Calculated properties

formula, space group, system, experiment, method, enthalpy of formation [eV per atom]
CaMg8, I4/mmm, -, -, r2SCAN, 0.00
Y4CuTe, Pnma, -, -, r²SCAN+rVV10, -0.59
TmNi2Ge2, I4/mmm, -, -, r2SCAN, -0.70
BaRhIn6, P4/mmm, -, -, r2SCAN, -0.46
Ti3Co2Ga3, P-4m2, -, -, r2SCAN, -0.43
Rb2MgV2O7, P-42_1m, -, -, r²SCAN+U, -2.55
Cd3O2S, Cc, -, -, r²SCAN+rVV10, -1.03
Cu6AlO8, Immm, -, -, r2SCAN, -1.06
NiPdGe, Pnma, -, -, r2SCAN, -0.41
LiAlO2, I-42d, -, "LiAlO2 (phase not stated): formation enthalpy -1190 kJ/mol, or -3.083 eV/atom (298 K)", HSE06, -2.81
Ni15RhSi8O32, P-1, -, -, r²SCAN+U, -2.00
AgBi15V16O64, I-4m2, no spin, -, r2SCAN, -2.06